Simulation summary

CSi<sub>3</sub> in P3m1, under biaxial strain of +1% in the (0001) plane, other dimensions fixed | Tersoff (force field) | strain energy per atom 2.059 meV atom⁻¹ | mean in-plane stress σ<sub>∥</sub> (positive = tensile) 2.250 GPa
Ga<sub>2</sub>In<sub>2</sub>P<sub>3</sub>Sb in Amm2, ε = -2.4% along [100], all other strain components zero | MACE-MPA-0 (machine-learned potential) | strain energy per atom 5.016 meV atom⁻¹ | uniaxial stress σ (positive in tension) -2.638 GPa
Cd<sub>5</sub>HgS<sub>3</sub>Te<sub>3</sub> in P3m1, under biaxial strain of +2% in the (11-20) plane, other dimensions fixed | MACE-MPA-0 (machine-learned potential) | strain energy per atom 6.605 meV atom⁻¹ | mean in-plane stress σ<sub>∥</sub> (positive = tensile) 1.599 GPa
NbO<sub>6</sub>RuSr<sub>2</sub> in I4/m, -1.6% biaxial strain parallel to (001) | MACE-MPA-0 (machine-learned potential) | strain energy per atom 4.537 meV atom⁻¹ | mean in-plane stress σ<sub>∥</sub> (positive = tensile) -3.607 GPa
GeMg<sub>4</sub>Si in P4/mmm, +3% strain applied along the [100] axis | DFT (PBE) | strain energy per atom 5.782 meV atom⁻¹ | uniaxial stress σ (positive in tension) 2.723 GPa
InN<sub>3</sub>Sc<sub>2</sub> in C2/m, under biaxial strain of +1.6% in the (001) plane, other dimensions fixed | DFT-LDA | strain energy per atom 8.403 meV atom⁻¹ | mean in-plane stress σ<sub>∥</sub> (positive = tensile) 7.759 GPa
cubic BaO<sub>3</sub>Zr in Pm-3m, +0.8% strain applied along the [111] axis | vdW-DF2 | strain energy per atom 0.669 meV atom⁻¹ | uniaxial stress σ (positive in tension) 1.683 GPa
CSi<sub>5</sub> in P-6m2, +1% biaxial strain parallel to (0001) | Tersoff (force field) | strain energy per atom 2.357 meV atom⁻¹ | mean in-plane stress σ<sub>∥</sub> (positive = tensile) 2.286 GPa
MnV in Pm-3m, shear strain of +5.4% between the [001] and [110] directions | SevenNet-0 (machine-learned potential) | strain energy per atom -1.041 meV atom⁻¹ | σ<sub>shear</sub> -0.517 GPa
GeO<sub>8</sub>Si<sub>3</sub> in C2, -3% strain applied along the [001] axis | DFT (PBEsol) | strain energy per atom 2.282 meV atom⁻¹ | uniaxial stress σ (positive in tension) -1.209 GPa
double perovskite La<sub>2</sub>MgO<sub>6</sub>Zr, +0.75% strain applied along the [100] axis | DFT (PBEsol) | strain energy per atom 0.405 meV atom⁻¹ | uniaxial stress σ (positive in tension) 1.485 GPa
CsCl-type RuSi, -4.5% strain applied along the [001] axis | PET-MAD-S 1.6 (machine-learned potential) | strain energy per atom 33.15 meV atom⁻¹ | uniaxial stress σ (positive in tension) -19.64 GPa
MoS2, sheet, +1.6% biaxial strain in its plane | GFN1-xTB (tight binding) | strain energy per atom 5.281 meV atom⁻¹ | average in-plane stress (tensile positive) 1.650 N/m
GeSi2O6 in C2, +1.5% shear strain between [010] and [100] | r2SCAN meta-GGA (remark: doubtful: it includes the strain energy of another functional's geometry) | strain energy per atom 0.272 meV atom⁻¹
Si3CSn2 in P3m1, +3% biaxial strain in the (0001) plane | PET-OMat-S (machine-learned potential) | strain energy per atom 17.13 meV atom⁻¹ | mean in-plane stress σ<sub>∥</sub> (positive = tensile) 4.190 GPa
MnTe in P6<sub>3</sub>/mmc, under biaxial strain of +2.4% in the (0001) plane, other dimensions fixed | DFT (PBE) (remark: doubtful: it relaxed to a cell whose proportions differ from the given one's by over 8%) | strain energy per atom 9.957 meV atom⁻¹ | mean in-plane stress σ<sub>∥</sub> (positive = tensile) 2.638 GPa
Ge<sub>15</sub>Si in P3m1, +2% biaxial strain parallel to (0001) | SevenNet-l3i5 (machine-learned potential) | strain energy per atom 6.288 meV atom⁻¹ | mean in-plane stress σ<sub>∥</sub> (positive = tensile) 2.058 GPa
GeSi in P-6m2, +0.8% biaxial strain parallel to (0001) | r2SCAN meta-GGA | strain energy per atom 1.817 meV atom⁻¹ | mean in-plane stress σ<sub>∥</sub> (positive = tensile) 1.682 GPa
GeO<sub>8</sub>Pb<sub>2</sub>Si in Cmm2, +1% biaxial strain parallel to (010) | PET-MAD-S 1.6 (machine-learned potential) | strain energy per atom 3.333 meV atom⁻¹ | mean in-plane stress σ<sub>∥</sub> (positive = tensile) 4.789 GPa
Na2Re2AsP in P4mm, -1.5% biaxial strain in the (001) plane | PET-OMat-S (machine-learned potential) | strain energy per atom 3.606 meV atom⁻¹ | mean in-plane stress σ<sub>∥</sub> (positive = tensile) -2.076 GPa
AlGaP<sub>2</sub> in P-4m2, -0.8% strain applied along the [100] axis | GFN1-xTB (tight binding) | strain energy per atom 0.425 meV atom⁻¹ | uniaxial stress σ (positive in tension) -0.808 GPa
C<sub>2</sub>SiTi in P3m1, +0.5% strain applied along the [0001] axis | DFT (PBE) | strain energy per atom 0.136 meV atom⁻¹ | uniaxial stress σ (positive in tension) 0.740 GPa
In2Ga2AlAs5 in R3m, +3% biaxial strain in the (0001) plane, other dimensions held | DFT (PBEsol) | strain energy per atom 19.30 meV atom⁻¹ | mean in-plane stress σ<sub>∥</sub> (positive = tensile) 3.935 GPa
Ba<sub>2</sub>STe in R-3m, +0.75% biaxial strain parallel to (0001) | r2SCAN meta-GGA | strain energy per atom 0.671 meV atom⁻¹ | mean in-plane stress σ<sub>∥</sub> (positive = tensile) 0.432 GPa